Calculated properties

Formula	Symmetry	Case	Method	Unit-cell parameter a [Å]	Lattice constant b [Å]	c lattice constant [Å]	Density ρ [g cm⁻³]	Mean nearest-neighbor separation [Å]	Minimum first-shell distance around N [Å]
ScBN2	C2/m	+2.4% biaxial strain in the (001) plane	DFT (PBE)	11.47	2.767	5.397	3.616	1.679	1.428